vdW bilayer of In₂S₃ with α-In₂Se₃-type layers stacked AbBcA BaCcB and their four-coordinate sides pointing away from each other, stacking read from the bottom up, capitals denote anions, electrostatically doped in a symmetric double-gate geometry, carrier temperature 300 K, ions clamped
functional: r2SCAN+rVV10
remark: not checked against measurements
share of the carriers on layer 1 from the bottom with 0.3×10¹³ electrons per cm²: 0.52
share of the carriers on layer 2 from the bottom with 0.3×10¹³ electrons per cm²: 0.48
share of the carriers on layer 1 from the bottom with 1×10¹³ electrons per cm²: 0.51
share of the carriers on layer 2 from the bottom with 1×10¹³ electrons per cm²: 0.49
share of the carriers on layer 1 from the bottom with 3×10¹³ electrons per cm²: 0.50
share of the carriers on layer 2 from the bottom with 3×10¹³ electrons per cm²: 0.50

Ru(0001) (clean surface), ordered monolayer of the alkyne C14H26 (R-C≡CH → RCC* + ½ H2, R = dodecyl), Γ = 3.97 molecules nm⁻², 1/cell
functional: rev-vdW-DF2
remark: this kind of calculation missed its lab check; such tilts were far too large
tilt of the tails from the surface normal: 47 degrees

quartz (silicon(IV) oxide) (space group P3₂21, trigonal), vacant O site next to B on the Si site (VO–BSi), total magnetic moment 0 μB for q = +1 and 1 μB for q = 0, metastable configuration at q = 0
functional: HISS
mass-weighted displacement ΔQ between the charge states (+1/0): 10.38 amu^½ Å
largest displacement of an atom between the charge states (+1/0): 0.98 Å

gas-phase reaction In(iPr)3 → InH(iPr)2 + propene
functional: CCSD(T)//PBE0-D3(BJ)
remark: not checked against measurements
reaction enthalpy at 298 K: 82.3 kJ/mol